Computed values

Q: What does r²SCAN+rVV10 give for RbK2InBr4 [P2/m, no. 10]?
A: The electron effective mass along the b axis is 0.44 m_e, the effective mass of electrons at an angle of 2° to the normal of the ab plane is 0.63 m_e and the electron effective mass at 2° from the a axis is 1.3 m_e.

Q: What does r²SCAN give for Cu3Al [P4/mmm, no. 123]?
A: The plasma frequency is 8.48 eV, the RMS Fermi velocity is 11.2 ×10⁵ m/s, the ρλ is 7.76 ×10⁻¹⁶ Ω m², the plasma frequency along the direction where it is lowest is 8.43 eV, the ħω_p (max) is 8.59 eV and the resistivity–mean free path product along the best axis is 7.65 ×10⁻¹⁶ Ω m².

Q: What does r²SCAN give for Cu2Si [Cmmm, no. 65]?
A: The plasma frequency is 7.17 eV, the RMS Fermi velocity is 9.71 ×10⁵ m/s, the ρλ is 9.77 ×10⁻¹⁶ Ω m², the plasma frequency along the direction where it is lowest is 6.85 eV, the ħω_p (max) is 7.52 eV and the resistivity–mean free path product along the best axis is 8.99 ×10⁻¹⁶ Ω m².

Task: estimate the HSE result for SbBr5Cl6 [P-1, no. 2].
Answer: calculated band gap 2.54 eV

Q: What does r²SCAN give for Mg2NiGe2 [C2/m, no. 12]?
A: The second-order elastic constant C44 is 23.3 GPa, the second-order elastic constant C55 is 66.0 GPa, the second-order elastic constant C66 is 26.2 GPa, the second-order elastic constant C15 is 5.8 GPa, the second-order elastic constant C25 is 13.0 GPa and the second-order elastic constant C35 is -2.0 GPa.

Q: What does r²SCAN give for Aurivillius-phase calcium bismuth tantalate [Cmc21, no. 36]?
A: The second-order elastic constant C11 is 139 GPa, the second-order elastic constant C12 is 48.3 GPa, the second-order elastic constant C13 is 24.5 GPa, the second-order elastic constant C22 is 208 GPa, the second-order elastic constant C23 is 41.2 GPa and the second-order elastic constant C33 is 187 GPa.

Q: What does r²SCAN give for MgPd6As4 [P-6m2, no. 187]?
A: The D(EF) is 0.43 per eV per atom.

Task: estimate the r²SCAN result for NpTa2N5 [Cmcm, no. 63].
Answer: me* (DOS) 3.5 m_e, NC (300 K) 1.6e+20 cm⁻³, energy of the next same-spin conduction band above the lowest conduction band 0.01 eV, hole eff. mass 1.6 m_e, m*_DOS,h 2.5 m_e and Nv at 300 K 1e+20 cm⁻³